Calculated properties

LaNb₂Al₄ (100) surface in I4/mmm, d_slab = 10.5 Å by r²SCAN => calculated bandgap energy 0.00 eV
TiWMoAl in F-43m, (110) surface, 6.6 Å film by PET-OMAD-S (machine-learned potential) => γ_surf 2.31 J m-2
Hf4SbAs2P in P-6m2, (11-20) surface, 7.5 Å film by HSE => vacuum work function 4.08 eV
Y₃Pd₂Al₇ in R3̄m by r2SCAN+D3(BJ) => DOS within ~0.4 eV of EF 0.445 states/eV per atom
Zr₂Ti₄NbN₇ in R3̄m, O atom occupying a N lattice site (site 2 of 4), x_O = 4.76% by HSE => DOS within ~0.4 eV of EF 0.291 states/eV per atom
Ti₃Fe₂Pd, film with its surfaces parallel to the (110) planes, about 8 Å thick, orientation given in the ordered crystal's axes, with ruthenium in place of the outermost iron by r²SCAN => DOS within ~0.2 eV of EF 0.768 states/eV per atom
La₃Al₄Ge₂ (010) surface in C2/m, d_slab = 6.5 Å by HSE => DOS within ~0.2 eV of EF 0.484 states/eV per atom
MgFe₂ (101̄0) surface in P6₃/mmc, d_slab = 4.1 Å by HSE => magnetic moment 1.92 μ_B/atom
europium hydride bromide (100) surface in P4/nmm, d_slab = 6.1 Å by GGA-PBEsol => electron affinity 2.04 eV
Sc₃NiGa₃Si₂ in P31m by GGA-PBEsol => DOS within ~0.4 eV of EF 0.438 states/eV per atom
Y2Pd6Sb3 in P-62m by TM (remark: doubtful: it includes the strain energy of another functional's geometry) => heat of formation -0.68 eV per atom
Ti2Pd2InBi in I-42d, (110) surface, 4.4 Å film by r²SCAN => γ_surf 1.34 J m-2
KSnH (100) surface in Ama2, d_slab = 11.7 Å by sX-LDA (remark: doubtful: it includes the strain energy of another functional's geometry) => γ_surf 0.45 J m-2
Ag3NO3Se in R3c, Sn substituting for N, 1 in 4 by r²SCAN => ΔE_sub -0.26 eV
In3Ga5Se4S4 in P3m1, I substituting for Se (site 4 of 4), 1 in 12 by HSE06+D3(BJ) (remark: doubtful: it includes the strain energy of another functional's geometry) => ΔE_sub 1.74 eV
PdCu₈, film with its surfaces parallel to the (100) planes, ≈12-Å-thick layer, film plane {110} in the underlying cubic frame by HSE => calculated bandgap energy 0.00 eV
Ti₅Ni₃ in P4/mmm, Sc atom occupying a Ti lattice site (14-fold site), 1 of 20 replaced by HSE => ΔE_sub 0.29 eV
BaMgAg2In in I-4m2, (100) surface, 6.8 Å film by HSE (remark: doubtful) => vacuum work function 3.17 eV
ZrTiMoPd (110) surface in F4̄3m, d_slab = 9.1 Å by r²SCAN => γ_surf 2.11 J m-2
ZrPt₂Se₄Te₂ in Cm, two-dimensional (2D) nanosheet, 1 layer thick by HSE06+D3(BJ) (remark: doubtful: it includes the strain energy of another functional's geometry) => heat of formation -0.53 eV per atom
Y5NiAu4 in P4/mmm, (101) surface, 13.8 Å film by AM05 => vacuum work function 2.77 eV
TiTa₂B₄ in Immm, Nb atom occupying a Ta lattice site, 1 of 10 replaced by r²SCAN => unit cell dimension a 3.100 Å, lattice constant b 3.270 Å, lattice constant c 13.94 Å, average distance from the dopant site to its 7 nearest neighbors 2.405 Å, relative change in volume per atom 0.102 %
Ca3Co4Ga2 in C2/m by GGA-PBEsol => DOS within ~0.2 eV of EF 0.569 states/eV per atom, spin polarization ratio near the Fermi energy -8.73 %, highest spin magnetic moment among all atomic sites 1.138 μB
arsenopyrite-type RhP2 in P21/c, Ni substituting for Rh, 1 in 12 by r²SCAN => unit cell dimension a 5.759 Å, lattice constant b 5.784 Å, lattice constant c 5.838 Å, average distance from the dopant site to its 6 nearest neighbors 2.316 Å, relative change in volume per atom -0.517 %
Ni₆Cu₄AlGa in C2/m by SevenNet-l3i5 (machine-learned potential) => heat of formation -0.22 eV per atom
Co2AgCu2 in P3m1, Li substituting for Ag (site 2 of 2), 25% Li by AM05 => DOS within ~0.4 eV of EF 0.742 states/eV per atom, spin polarization ratio near the Fermi energy -50.70 %, net spin magnetization integrated over the cell 12.53 μB, highest spin magnetic moment among all atomic sites 1.595 μB
In3Al3PAs5 in P1, neutral In vacancy (site 3 of 3), 36-atom cell, from the pure elements by HSE (remark: doubtful: it includes the strain energy of another functional's geometry) => E_form 4.36 eV
FeCoNi₄ (110) surface in Pmm2, d_slab = 8.0 Å by HSE (remark: doubtful: it includes the strain energy of another functional's geometry) => γ_surf 1.69 J m-2
TiRu₃Al₂ in P4/mmm by optB86b-vdW => DOS within ~0.4 eV of EF 0.633 states/eV per atom
C54 titanium disilicide, Sb atom occupying a Ti lattice site, 1 of 12 replaced by HSE => DOS within ~0.4 eV of EF 0.295 states/eV per atom
La₃ScZn₄ (110) surface in P4/mmm, d_slab = 12.3 Å by HSE (remark: doubtful: it includes the strain energy of another functional's geometry) => γ_surf 0.83 J m-2
Rh₂Au₃Zn₄ in P3̄m1 by r²SCAN => unit cell dimension a 4.296 Å, lattice constant c 8.307 Å